Computed values

r2SCAN+rVV10 gives a C atom (in C6H18HfN3; bonded to 3 H and C; one of 2 alike) of the adsorbed product of the step O-Hf(NEtMe)3* + NH3 → O-Hf(NH2)(NEtMe)2* + HNEtMe (earlier: Hf(NEtMe)4 binds at O-H and loses NEtMe as HNEtMe) on α-cristobalite SiO$_{2}$ (101) with silanol number α$_{OH}$ = 4.9 nm⁻² (single silanols) (adsorbed at a surface density of 0.61 × 10¹⁴ per cm²) (remark: the product may have lower forms) a C–H bond length of 1.09 Å, a bond distance R(C–C) of 1.53 Å and a height relative to the topmost heavy atom of the surface before adsorption of 1.7 Å.
r2SCAN+rVV10 predicts that a C atom (bonded to H and 2 N) of intact adsorbed imidazole on amorphous Al$_{2}$O$_{3}$ surface at a coverage of 7.2 OH per nm² (adsorbed at a surface density of 0.90 × 10¹⁴ per cm²) (remark: one small patch, and a learned potential made the glass; the surface is metastable, as it has a lower form) has a C–H bond length of 1.08 Å, a d$_{min}$(C–N) of 1.32 Å, a longest C–N bond length of 1.35 Å and a height relative to the topmost heavy atom of the surface before adsorption of 0.5 Å.